Calculated properties

We ran PET-OMat-S (machine-learned potential) on ordered SrTe₀.₂₅Se₀.₇₅ (Pm3̄m, No. 221) and found that its Hill-averaged shear modulus GH is 25.09 GPa, its polycrystalline Young's modulus (Hill) is 61.88 GPa, its single-crystal elastic constant C11 is 87.23 GPa, its single-crystal elastic constant C12 is 14.36 GPa, its single-crystal elastic constant C44 is 19.47 GPa and its maximum phonon frequency at Γ (simulation cell) is 158.6 cm-1.